DFT results

With DFT-r2SCAN, we obtain for an O atom (bonded to 3 In and 1 Zn; 2.88 Å from the defect) at interstitial H (charge +1; as a hydroxyl; nearest metals Zn at 2.2 Å, In at 2.5 Å, In at 2.5 Å, Zn at 2.7 Å and In at 2.8 Å) in amorphous In-Zn oxide (In:Zn = 5:1) (remark: such values missed their lab check; a learned potential made the glass) a quadrupole coupling C_Q of ¹⁷O of 4.97 MHz and a field-gradient asymmetry η of 0.40.
With rev-vdW-DF2//r²SCAN+rVV10, we obtain for the reaction Ru(acac)2(CO)2 → Ru(acac)2(CO)* + CO (Ru(acac)2(CO)2 = bis(acetylacetonato)dicarbonylruthenium) at a full inhibitor layer of (dimethylamino)trimethylsilane (bound by SiMe3(NMe2) + H* → SiC3H9* + C2H7N; 2.8 per nm²) on a-SiO$_{2}$ with an OH site density of 4.1 sites/nm² (1.45 nm² surface unit cell) (remark: not checked against measurements; one patch of a glass that a learned potential made; the slab has a lower form) a reaction energy (from the separated reactants to the adsorbed products) of 2.32 eV.
Calculations on the reaction Al(CH3)2Cl* + TaBr5* → Al(CH3)2BrCl* + TaBr4* on Al-terminated Al3Ta(110) with optB88-vdW//rev-vdW-DF2 (remark: this method puts whole depositions too far uphill) yield a reaction energy (each species adsorbed separately) of -1.02 eV.
With HSE06 on r²SCAN geometries, we obtain for an In atom (bonded to 6 O at 2.06 to 2.33 Å) in glassy InGaZnO$_{4}$ (defect-free, melt-quenched sample 8) (remark: such values missed their lab check, which had only other elements; a learned potential made the glass) a quadrupole coupling C_Q of ¹¹⁵In of -255 MHz.
With ωB97M-V//ωB97X-D3(BJ), we obtain for dissociative electron ionisation of an isolated Mg(CF$_{3}$)Cl molecule into Mg(CF$_{3}$)⁺, atomic chlorine and 2 outgoing electrons (remark: not checked against measurements) a thermochemical threshold energy at 0 K of 12.25 eV.
With r²SCAN+rVV10 with HSE06 band edges, we obtain for Sb on Mo's site in 3R-MoS2 in R3m (in the growth that favours it most, with chemical potentials relative to the elements of -0.79 eV for Sb and -2.97 eV for Mo) (remark: not checked against measurements) a formation energy with Fermi level at valence band top (charge 0) of 3.58 eV, a formation energy with Fermi level at valence band top (charge -1) of 3.89 eV, a formation energy with Fermi level at valence band top (charge -2) of 5.34 eV, a formation energy with Fermi level at valence band top (charge -3) of 7.09 eV and a formation energy with Fermi level in mid gap of 3.18 eV.
Calculations on the reaction SiH4(g) → SiH3* + H* (dissociative adsorption) at two neighbouring rebonded atoms at a step's foot (bare Si and bare Si) on clean stepped Si(001)-2×1 with rebonded SB steps (surface cell area 4.73 nm²) with RPBE//r²SCAN+rVV10 (remark: r2SCAN+rVV10 missed its lab check on barriers; a structure isn't fully relaxed; its electronic state is in doubt; the steps were kept buckled, though a level form with spins is lower in some methods) yield a reverse barrier of 1.93 eV.
Calculations on an O atom (neighbours Ga at 1.92 Å (which has 4 O), Zn at 2.16 Å (4 O), In at 2.20 Å (5 O), In at 2.25 Å (5 O)) in a-InGaZnO (In:Ga:Zn = 5:1:6) (defect-free, melt-quenched sample 2, broadened by 1 eV, energy scale aligned to the experimental peak of ZnO) with r²SCAN with a full core hole (remark: such values missed their lab check; a learned potential made the glass) yield an onset of the O K-edge absorption (where the cross-section reaches 0.25 Mb) of 532.21 eV, a centroid of the O K-edge absorption (over 528 to 548 eV) of 537.92 eV and a peak energy of the O K-edge absorption (the only peak) of 533.9 eV.
Calculations on an O atom (bonded to 3 In and 1 Ga; 3.82 Å from the defect) at an O vacancy (charge +2; the missing O was bonded to 3 In and 1 Zn; nearest metals In at 2.4 Å, In at 2.4 Å, In at 2.5 Å, Zn at 2.5 Å and Zn at 3.2 Å) in a-InGaZnO (In:Ga:Zn = 4:1:1) with LAK on r²SCAN geometries (remark: such values missed their lab check; a learned potential made the glass) yield a quadrupole coupling C_Q of ¹⁷O of 2.08 MHz.
With rev-vdW-DF2, we obtain for CH$_{3}$C(CH$_{3}$)N* → CH$_{3}$C(CH$_{2}$)N* + H* on the Si-terminated NiSi$_{2}$(111) surface (remark: not checked against measurements) a reaction energy (each species adsorbed separately) of -0.03 eV.
Calculations on an unsupported ultrathin film of rutile-phase TiO$_{2}$ (P42/mnm) consisting of 6 cation planes parallel to (101) (2×1 supercell, 2 HF adsorbed on each surface per 50 Å² cell) with one-shot HSE06 on r²SCAN+rVV10 orbitals and geometries (remark: not checked against measurements; sensitive to the arrangement of H) yield a change in ionisation energy from the bare film (from the bulk band edge, mean of both faces) of 0.81 eV.
Calculations on an O atom (bonded to 4 Zn; 3.81 Å from the defect) at interstitial H (charge +1; as a hydroxyl; nearest metals Zn at 2.4 Å, In at 2.8 Å, Zn at 2.8 Å, Zn at 2.8 Å and In at 2.9 Å) in indium zinc oxide (amorphous, 1 In per 5 Zn) with LAK on r²SCAN geometries (remark: such values missed their lab check; a learned potential made the glass; includes a lasting rearrangement of the glass) yield a quadrupole coupling C_Q of ¹⁷O of -2.95 MHz.
Calculations on C on Si's site next to O on N's site in beta-Si3N4 in P63/m (charge -2, spin 1/2, on the N site with 3 Si at a mean 1.74 Å, about C1 symmetry, nucleus: Si with 4 N at 1.71 to 1.74 Å, 2.51 Å from the atom with the most spin) with DD-PBE0 on HSE06 geometries (remark: the isotropic part lacks core polarization) yield an isotropic ²⁹Si hyperfine coupling a of -63.2 MHz and an axial ²⁹Si hyperfine coupling b (A∥ = a + 2b) of -3.79 MHz.
Calculations on NiF$_{2}$* dissociation to NiF* + F* on Ni-terminated δ-Ni$_{2}$Si(100) (cell axes ordered b < a < c) with harmonic transition-state theory on optB88-vdW//rev-vdW-DF2 (remark: the same calculation in rev-vdW-DF2 missed its lab check on barriers; a pose with a barely broken bond is lower; no saddle, as the path falls straight to the products) yield a log10 of the forward rate constant in s⁻¹ (200 °C) of 12.6, a log10 of the forward rate constant in s⁻¹ (300 °C) of 12.6 and a log10 of the forward rate constant in s⁻¹ (400 °C) of 12.6.
Calculations on the reaction Si-O + H2O → Si-OH + H-O of one molecule with one Si-O bond in MgSiO$_{3}$ with an amorphous structure (for cleavage of one typical Si–O bond of length 1.62 Å, Si center bound to 4 O, departing O bound to 1 Si and 2 Mg, angles at O of 98° and 130° to the bond) with r²SCAN+rVV10 (remark: barely checked against measurements; a learned potential made the glass; other bonds change too; probably about 0.2 eV too low, to judge by coupled cluster on molecules; the search is unsure in glasses with a metal; the attacked bond doesn't fully break) yield a transition-state energy (relative to the free gas and the empty glass) of 1.58 eV.
With r²SCAN molecular dynamics, we obtain for one impact of a neutral 25 eV Ar atom on fluorinated m-HfO$_{2}$($\bar{1}$11) slab with F coverage of 18.3 nm⁻² (perpendicular impact on a slab at 0 K, lateral offsets of 1.14 Å from F lying 1.0 Å above the uppermost host atom and 1.30 Å from Hf lying 0.5 Å below it, depth positive below that atom) (remark: one trajectory, not a mean) a gain in potential energy (at 1.2 fs) of -0.02 eV, a gain in potential energy (at 7.1 fs) of 0.10 eV, a gain in potential energy (at 13.1 fs) of 1.25 eV, a gain in potential energy (at 19.4 fs) of 5.15 eV, a gain in potential energy (at 20.7 fs) of 5.65 eV and a gain in potential energy (at 26.8 fs) of 5.87 eV.